Calculated properties

Task: estimate the r2SCAN+rVV10 result for Ni₃Te₂ (space group C2/m).
Answer: unscreened plasma energy of the conduction electrons 4.67 eV, lowest principal unscreened plasma frequency 3.47 eV, lowest bulk plasmon energy 17.67 eV, −ε1/ε2 at 633 nm 0.12, solar absorptivity of the opaque material 44 % and fraction of daylight transmitted by a 10-nm-thick film 43 %

Task: estimate the DFT-r2SCAN result for CaPdCu4 (space group P-6m2).
Answer: unscreened plasma energy of the conduction electrons 5.42 eV, lowest principal unscreened plasma frequency 5.26 eV, lowest bulk plasmon energy 7.71 eV, −ε1/ε2 at 633 nm 0.75, solar absorptivity of the opaque material 33 % and fraction of daylight transmitted by a 10-nm-thick film 36 %

Task: estimate the DFT-r2SCAN result for SrIrAl₄ (space group Cmcm).
Answer: unscreened plasma energy of the conduction electrons 4.52 eV, lowest principal unscreened plasma frequency 3.42 eV, lowest bulk plasmon energy 14.88 eV, −ε1/ε2 at 633 nm 0.57, solar absorptivity of the opaque material 34 % and fraction of daylight transmitted by a 10-nm-thick film 31 %

Task: estimate the DFT-r2SCAN result for Y₃Au₂Ga₇ (space group Cmmm).
Answer: unscreened plasma energy of the conduction electrons 4.54 eV, lowest principal unscreened plasma frequency 2.79 eV, lowest bulk plasmon energy 13.90 eV, −ε1/ε2 at 633 nm 0.21, solar absorptivity of the opaque material 38 % and fraction of daylight transmitted by a 10-nm-thick film 21 %